Simulation summary

According to GGA-PBEsol, an indium-on-aluminum substitution in AlCo (No. 194) (25% In doping) has a DOS near EF (about ±0.4 eV) of 0.874 states/eV per atom, a spin polarization near the Fermi level of -34.58 %, a net spin magnetization integrated over the cell of 2.54 μ_B and a largest atomic spin magnetic moment of 0.736 μ_B.
According to r²SCAN, a zirconium-on-hafnium substitution in HfSiV (No. 129) (12.5% Zr doping) has a DOS near EF (about ±0.4 eV) of 0.447 states/eV per atom.
At the PBE+SOC level, CHf4N5Nb2 (No. 164) shows a DOS near EF (about ±0.4 eV) of 0.245 states/eV per atom.
According to GGA-PBE, a neutral cobalt antisite on the silicon site (site 1 of 4) in CoNi3Si4 (No. 6) (32-site supercell) has a DOS near EF (about ±0.4 eV) of 0.416 states/eV per atom, a spin polarization near the Fermi level of -20.16 %, a net spin magnetization integrated over the cell of 2.403 μ_B and a largest atomic spin magnetic moment of 1.697 μ_B.
According to PBE+D3(BJ), ordered NbMoS0.5Se3.5 (No. 156) (remark: doubtful) has a DOS near EF (about ±0.4 eV) of 0.388 states/eV per atom.
At the SCAN level, Co substituting for Cu in ThCu2 (P6/mmm) (16.7% Co) shows a DOS near EF (about ±0.4 eV) of 0.699 states/eV per atom.
According to r²SCAN+D3(BJ), a silicon-on-arsenic substitution in ordered GaAs0.25Sb0.75 (No. 160) (1/4 substitution) (remark: doubtful) has a DOS near EF (about ±0.4 eV) of 0.118 states/eV per atom.
At the GGA-PBE level, Ge3Pb (No. 186) (remark: doubtful) shows a DOS near EF (about ±0.4 eV) of 0.155 states/eV per atom.